monoclinic ZrNbIr₁₀ (C2/m, no. 12) / DFT-HSE06 / average volume per atom 14.7 Å³ per atom
monoclinic AlGeSe (C2/m, no. 12) / r2SCAN+D3(BJ) / average volume per atom 24.1 Å³ per atom
orthorhombic LaBi₂Sb₂ (Cmcm, no. 63) / PET-OMat-S (machine-learned potential) / average volume per atom 30.8 Å³ per atom
orthorhombic Ir₁₂Ni₃Ru (Immm, no. 71) / DFT-PBEsol / average volume per atom 13.4 Å³ per atom